[r²SCAN0] rhombohedral AgTaO3 [R3c, rhombohedral], r2SCAN-optimized structure: computed least direct gap = 4.59 eV
[rev-vdW-DF2] Ca2CuO3 [Immm, orthorhombic]: computed least direct gap = 0.40 eV